DFT results

Task: estimate the r²SCAN+rVV10 result for monoclinic Cs₂Hg₂UBr₆ (space group C2/m).
Answer: electrons per atom (filled shells, Cs 5p) 6.0, band centre from the valence band top (filled shells, Cs 5p) -8.18 eV, electrons per atom (filled shells, Hg 5d) 10, band centre from the valence band top (filled shells, Hg 5d) -5.12 eV, electrons per atom (filled shells, U 6d) 2.2 and electrons per atom (filled shells, U 5f) 2.9

Q: What does DFT (r2SCAN) give for Mg<sub>2</sub>Pd<sub>9</sub>Au (space group P4/mmm)?
A: The formation energy is -0.3 eV per atom.